| Crystal | Space group | Method | Magnetic moment [μB/atom] |
|---|---|---|---|
| SrYAuTe3 | Cmcm | r2SCAN+rVV10 | 0.00 |
| WMo3Se4I4 | R3m | optB86b-vdW | 0.00 |